Computed values

SrBiGaS$_4$ [P2$_1$/m, monoclinic] was studied in r²SCAN+rVV10, where its distance between the nearest gallium and sulfur atoms equals 2.24 angstrom, its distance between the nearest bismuth and sulfur atoms equals 2.70 angstrom and its distance between the nearest strontium and sulfur atoms equals 2.91 angstrom.

SrNiP$_2$ [Cmcm, orthorhombic] was studied in r2SCAN, where its distance between the nearest nickel and phosphorus atoms equals 2.30 angstrom and its distance between the nearest strontium and phosphorus atoms equals 3.08 angstrom.

Within r2SCAN, K$_2$SmMoO$_4$(PO$_4$) [Ibca, orthorhombic] is found to have a distance between the nearest phosphorus and oxygen atoms of 1.53 angstrom, a distance between the nearest molybdenum and oxygen atoms of 1.75 angstrom, a distance between the nearest samarium and oxygen atoms of 2.34 angstrom and a distance between the nearest potassium and oxygen atoms of 2.68 angstrom.

NaCd$_2$GaTe$_4$ [I-42m, tetragonal] was studied in r²SCAN+rVV10, where its distance between the nearest gallium and tellurium atoms equals 2.61 angstrom, its distance between the nearest cadmium and tellurium atoms equals 2.84 angstrom and its distance between the nearest sodium and tellurium atoms equals 3.00 angstrom.